Simulation summary

As1 La4 Te7 (space group #115) | DFT-LDA (remark: doubtful) | electronic DOS in a window of about ±0.4 eV centered on the Fermi energy: 0.229 states/eV per atom
Mg1 Ni8 Sc3 (space group #8) | DFT (r2SCAN) | electronic DOS in a window of about ±0.4 eV centered on the Fermi energy: 0.803 states/eV per atom
C5 Hf2 Nb2 W1 (space group #160), Si substituting for C (next to 6 Hf), 1 out of 20 | MS1 | electronic DOS in a window of about ±0.4 eV centered on the Fermi energy: 0.279 states/eV per atom
CrCo7 (space group Fm-3m) | MS0 | electronic DOS in a window of about ±0.4 eV centered on the Fermi energy: 0.606 states/eV per atom | electron spin polarization in an energy window around E_F: 53.13 % | maximum spin magnetic moment on a single atom: 2.244 μ_B
Mg2La2Sb2N (space group I4/mmm), neutral La interstitial, 35-atom cell | hybrid DFT (HSE06) | electronic DOS in a window of about ±0.4 eV centered on the Fermi energy: 0.328 states/eV per atom
W3Si5C8 (space group Pm), neutral W vacancy (site 1 of 3), 64-atom cell | optPBE-vdW (remark: doubtful: the result may owe much to the strain of another method's geometry) | electronic DOS in a window of about ±0.4 eV centered on the Fermi energy: 0.283 states/eV per atom
Ga2Al2N3As (space group Cm), neutral As-on-Ga antisite (site 3 of 4), 32-atom cell | hybrid DFT (HSE06) | electronic DOS in a window of about ±0.4 eV centered on the Fermi energy: 0.031 states/eV per atom
Ni1 Pt2 Y3 (space group #11), Sr substituting for Y (next to 1 Ni and 6 Pt), 1 out of 12 | DFT (r2SCAN) | electronic DOS in a window of about ±0.4 eV centered on the Fermi energy: 0.604 states/eV per atom
CdPtRh2O6 (space group Cmmm) | optB88-vdW | electronic DOS in a window of about ±0.4 eV centered on the Fermi energy: 0.634 states/eV per atom
D019 WCo3, Nb substituting for W, 1 out of 6 | r²SCAN+rVV10 | electronic DOS in a window of about ±0.4 eV centered on the Fermi energy: 0.586 states/eV per atom | electron spin polarization in an energy window around E_F: -3.87 % | total spin moment per cell: 8.345 μ_B | maximum spin magnetic moment on a single atom: 0.651 μ_B
ordered NbAs0.375P0.625 (space group #35), neutral P-on-As antisite defect (site 1 of 2), 32 atoms/cell | DFT (PBEsol) | electronic DOS in a window of about ±0.4 eV centered on the Fermi energy: 0.273 states/eV per atom
Zn3 Zr1 (space group #221), neutral Zn-on-Zr antisite defect, 32 atoms/cell | DFT (PBEsol) | electronic DOS in a window of about ±0.4 eV centered on the Fermi energy: 0.614 states/eV per atom
Eu1 Pt2 (space group #227), Co substituting for Pt, 1 out of 16 | DFT (PBEsol) | electronic DOS in a window of about ±0.4 eV centered on the Fermi energy: 2.712 states/eV per atom | electron spin polarization in an energy window around E_F: 76.13 % | maximum spin magnetic moment on a single atom: 6.777 μ_B
CuRh2O4 (space group Fd-3m), S substituting for O, 1 in 16 | N12 (remark: doubtful: the cells may differ in a second way, such as a distortion that only some of them made, so their differences needn't come from the stated change) | electronic DOS in a window of about ±0.4 eV centered on the Fermi energy: 0.871 states/eV per atom | electron spin polarization in an energy window around E_F: -13.33 %
Ge4 La2 Mn1 Zn3 (space group #115) | DFT (r2SCAN) | electronic DOS in a window of about ±0.4 eV centered on the Fermi energy: 0.338 states/eV per atom | electron spin polarization in an energy window around E_F: -41.27 % | maximum spin magnetic moment on a single atom: 3.923 μ_B
Nb2W3MoC6 (space group Pmm2), neutral C vacancy (site 3 of 6), 48-atom cell | r²SCAN+SOC | electronic DOS in a window of about ±0.4 eV centered on the Fermi energy: 0.408 states/eV per atom
Nb4Pd5 (space group I4/mmm), neutral Nb vacancy, 27-atom cell | DFT (PBEsol) | electronic DOS in a window of about ±0.4 eV centered on the Fermi energy: 0.864 states/eV per atom
φ-AgIn2 (space group #140), Cu substituting for Ag, 1 out of 8 | r²SCAN+D3(BJ) | electronic DOS in a window of about ±0.4 eV centered on the Fermi energy: 0.352 states/eV per atom
L12 TaRh3 | hybrid DFT (HSE06) | electronic DOS in a window of about ±0.4 eV centered on the Fermi energy: 0.365 states/eV per atom
TaW3SSe7 (space group P3m1) | rVV10 | electronic DOS in a window of about ±0.4 eV centered on the Fermi energy: 0.227 states/eV per atom
O2 Sc5 (space group #2), neutral Sc vacancy defect (site 3 of 3), 28 atoms/cell | HISS | electronic DOS in a window of about ±0.4 eV centered on the Fermi energy: 0.582 states/eV per atom
Si8 Ti3 V1 (space group #5) | BEEF-vdW | electronic DOS in a window of about ±0.4 eV centered on the Fermi energy: 0.394 states/eV per atom
Cu3 Ti1 Zn4 (space group #123), Au substituting for Cu (site 2 of 3), 1 out of 12 | DFT (PBEsol) | electronic DOS in a window of about ±0.4 eV centered on the Fermi energy: 0.487 states/eV per atom
C8 P4 Sn4 Ti15 W1 (space group #156) | rev-vdW-DF2 | electronic DOS in a window of about ±0.4 eV centered on the Fermi energy: 0.398 states/eV per atom
VPdS2 (space group P-6m2), neutral V vacancy, 36-atom cell | OFR2 | electronic DOS in a window of about ±0.4 eV centered on the Fermi energy: 0.576 states/eV per atom
Mo2GaC MAX phase, As substituting for Ga, 1 out of 8 | DFT (r2SCAN) | electronic DOS in a window of about ±0.4 eV centered on the Fermi energy: 0.520 states/eV per atom
Ni3 Pd1 Pt1 (space group #12) | DFT (r2SCAN) | electronic DOS in a window of about ±0.4 eV centered on the Fermi energy: 1.013 states/eV per atom | electron spin polarization in an energy window around E_F: -65.82 % | maximum spin magnetic moment on a single atom: 0.946 μ_B
TiTaNbIr (space group F-43m) | DFT (r2SCAN) | electronic DOS in a window of about ±0.4 eV centered on the Fermi energy: 0.795 states/eV per atom
MgNiO2 (space group P-6m2) | AM05+U (remark: doubtful: the run may have ended in a false, metastable or unconverged electronic or spin state) | electronic DOS in a window of about ±0.4 eV centered on the Fermi energy: 0.295 states/eV per atom | electron spin polarization in an energy window around E_F: -83.71 %
SnGe11 (space group Pm) | optPBE-vdW | electronic DOS in a window of about ±0.4 eV centered on the Fermi energy: 0.064 states/eV per atom
La1 Mg1 Pd4 Sc2 (space group #166), Hf substituting for Sc, 1 out of 8 | MS1 | electronic DOS in a window of about ±0.4 eV centered on the Fermi energy: 0.616 states/eV per atom
fluorite-type PtIn2, Si substituting for Pt, x_Si = 25% | rSCAN | electronic DOS in a window of about ±0.4 eV centered on the Fermi energy: 0.288 states/eV per atom